Task: estimate the r²SCAN result for Ag₅Ba₂S₆Y [#12].
Answer: ρ_calc 5.58 g/cm^3, energy above the lowest-energy combination of other phases -11 meV/atom and atomisation energy per atom 4.11 eV atom⁻¹

Task: estimate the r²SCAN result for BaIn₂Pt [#63].
Answer: ρ_calc 8.61 g/cm^3, energy above the lowest-energy combination of other phases -21 meV/atom, atomisation energy per atom 3.91 eV atom⁻¹ and DOS at E_F 0.41 per eV per atom

Task: estimate the r²SCAN result for scheelite calcium tungsten oxide.
Answer: ρ_calc 6.14 g/cm^3, energy above the lowest-energy combination of other phases -130 meV/atom and atomisation energy per atom 6.43 eV atom⁻¹
Measurements on it find a density of 6 g/cm³ (scheelite, specific gravity).

Task: estimate the r²SCAN result for CoCu₅Sc₆ [#71].
Answer: ρ_calc 5.34 g/cm^3, energy above the lowest-energy combination of other phases 11 meV/atom, atomisation energy per atom 4.30 eV atom⁻¹ and DOS at E_F 0.64 per eV per atom

Q: What does r²SCAN give for Ca2Fe2Ge2N [C2/m]?
A: The ρ_calc is 4.91 g/cm^3, the energy above the lowest-energy combination of other phases is -3 meV/atom, the atomisation energy per atom is 4.31 eV atom⁻¹ and the DOS at E_F is 0.37 per eV per atom.

Task: estimate the r²SCAN result for Ag₃CuS₂ [#88].
Answer: ρ_calc 6.50 g/cm^3, energy above the lowest-energy combination of other phases 13 meV/atom and atomisation energy per atom 3.22 eV atom⁻¹
When Ag3CuS2 (jalpaite, I41/amd) is measured, the density is 6.82 g/cm³.

Task: estimate the r²SCAN result for B₈NiRh₁₈Zn₁₀ [#127].
Answer: ρ_calc 9.87 g/cm^3, energy above the lowest-energy combination of other phases 26 meV/atom, atomisation energy per atom 4.95 eV atom⁻¹ and DOS at E_F 0.28 per eV per atom

Q: What does r2SCAN+rVV10 give for ordered VSe₁.₅S₀.₅ [#187]?
A: The ρ_calc is 5.17 g/cm^3, the energy above the lowest-energy combination of other phases is 32 meV/atom, the atomisation energy per atom is 4.40 eV atom⁻¹ and the DOS at E_F is 0.07 per eV per atom.

Task: estimate the r2SCAN+rVV10 result for AlGeSe3 [P-31m].
Answer: ρ_calc 4.75 g/cm^3, energy above the lowest-energy combination of other phases 12 meV/atom and atomisation energy per atom 3.80 eV atom⁻¹

Q: What does vdW-DF-cx give for SbSiTe3 [R-3]?
A: The ρ_calc is 5.65 g/cm^3 and the energy above the lowest-energy combination of other phases is -28 meV/atom.

Task: estimate the r²SCAN result for La₂Ni₁₂P₇ [#174].
Answer: ρ_calc 7.39 g/cm^3, energy above the lowest-energy combination of other phases 60 meV/atom, atomisation energy per atom 4.92 eV atom⁻¹ and DOS at E_F 0.44 per eV per atom

Task: estimate the r²SCAN result for NiSb₃Zr₅ [#193].
Answer: ρ_calc 7.86 g/cm^3, energy above the lowest-energy combination of other phases -38 meV/atom, atomisation energy per atom 5.32 eV atom⁻¹ and DOS at E_F 0.68 per eV per atom

Task: estimate the r²SCAN result for Ga₂Ni₃Zr [#194].
Answer: ρ_calc 8.30 g/cm^3, energy above the lowest-energy combination of other phases 3 meV/atom, atomisation energy per atom 4.74 eV atom⁻¹ and DOS at E_F 0.51 per eV per atom

Q: What does r²SCAN give for ClMgO₂Sb [#11]?
A: The ρ_calc is 4.33 g/cm^3, the energy above the lowest-energy combination of other phases is 20 meV/atom and the atomisation energy per atom is 4.20 eV atom⁻¹.

Q: What does r2SCAN+rVV10 give for Ag₂GeHgS₂Se₂ [#5]?
A: The ρ_calc is 6.15 g/cm^3, the energy above the lowest-energy combination of other phases is 21 meV/atom and the atomisation energy per atom is 3.09 eV atom⁻¹.

Q: What does r²SCAN give for Hf₂Te [#12]?
A: The ρ_calc is 11.19 g/cm^3, the energy above the lowest-energy combination of other phases is 17 meV/atom, the atomisation energy per atom is 5.61 eV atom⁻¹ and the DOS at E_F is 0.60 per eV per atom.

Q: What does r²SCAN give for GaTi₂W [#123]?
A: The ρ_calc is 9.18 g/cm^3, the energy above the lowest-energy combination of other phases is 21 meV/atom, the atomisation energy per atom is 5.39 eV atom⁻¹ and the DOS at E_F is 0.52 per eV per atom.

Q: What does r²SCAN give for 3C-silicon carbide [#216]?
A: The ρ_calc is 3.22 g/cm^3 and the atomisation energy per atom is 6.44 eV atom⁻¹.
In experiments on it, the density is 3.21 g/cm³ (β (3C), 293 K) and the cohesive energy is 1227 kJ/mol, or 6.359 eV per atom (β, 0 K, from formation enthalpies).

Q: What does r²SCAN give for Ge₁₆MnO₅₆Y₁₅ [#8]?
A: The ρ_calc is 5.92 g/cm^3, the energy above the lowest-energy combination of other phases is 6 meV/atom and the atomisation energy per atom is 6.04 eV atom⁻¹.

Q: What does r²SCAN give for BaLa₂O₄ [#62]?
A: The ρ_calc is 6.33 g/cm^3, the energy above the lowest-energy combination of other phases is -13 meV/atom and the atomisation energy per atom is 6.46 eV atom⁻¹.

Task: estimate the r²SCAN result for Y4C [P-3m1].
Answer: ρ_calc 4.40 g/cm^3, energy above the lowest-energy combination of other phases 86 meV/atom, atomisation energy per atom 4.98 eV atom⁻¹ and DOS at E_F 0.67 per eV per atom

Task: estimate the r²SCAN result for TlCaHfF7 [Cmcm].
Answer: ρ_calc 5.69 g/cm^3, energy above the lowest-energy combination of other phases -2 meV/atom and atomisation energy per atom 5.41 eV atom⁻¹

Task: estimate the r²SCAN result for BiIn₃Te₂ [#139].
Answer: ρ_calc 7.36 g/cm^3, energy above the lowest-energy combination of other phases 75 meV/atom, atomisation energy per atom 2.61 eV atom⁻¹ and DOS at E_F 0.34 per eV per atom

Task: estimate the r²SCAN result for Cd₈Cu₁₆Sn₇Te₃₂Ti [#121].
Answer: ρ_calc 5.94 g/cm^3, energy above the lowest-energy combination of other phases 24 meV/atom and atomisation energy per atom 2.96 eV atom⁻¹

Q: What does r2SCAN+rVV10 give for Zr2Cu [I4/mmm]?
A: The ρ_calc is 7.12 g/cm^3, the energy above the lowest-energy combination of other phases is -22 meV/atom, the atomisation energy per atom is 5.49 eV atom⁻¹ and the DOS at E_F is 0.52 per eV per atom.

Task: estimate the r2SCAN+rVV10 result for HIO₄Zn [#9].
Answer: ρ_calc 4.44 g/cm^3, energy above the lowest-energy combination of other phases 56 meV/atom and atomisation energy per atom 3.26 eV atom⁻¹

Q: What does r2SCAN+rVV10 give for Ga2SnI8 [C2/m] (no spin)?
A: The ρ_calc is 4.59 g/cm^3 and the atomisation energy per atom is 2.45 eV atom⁻¹.

Task: estimate the r²SCAN result for CdO₄Sc₂ [#62].
Answer: ρ_calc 5.41 g/cm^3, energy above the lowest-energy combination of other phases 58 meV/atom and atomisation energy per atom 5.98 eV atom⁻¹

Q: What does B3LYP give for Ag₈GaLa₇O₁₆ [#166] (without spin polarization)?
A: The ρ_calc is 5.87 g/cm^3.

Task: estimate the r²SCAN result for Fe₂O₆W [#136].
Answer: ρ_calc 6.81 g/cm^3, energy above the lowest-energy combination of other phases 30 meV/atom and atomisation energy per atom 5.75 eV atom⁻¹

Task: estimate the r²SCAN result for Na2PbIn2O6 [C2/m].
Answer: ρ_calc 6.27 g/cm^3, energy above the lowest-energy combination of other phases 44 meV/atom and atomisation energy per atom 4.05 eV atom⁻¹

Task: estimate the r²SCAN result for TmAG [#230].
Answer: ρ_calc 6.58 g/cm^3 and energy above the lowest-energy combination of other phases -20 meV/atom
Measurements on it find a density of 6.48 g/cm³ (garnet).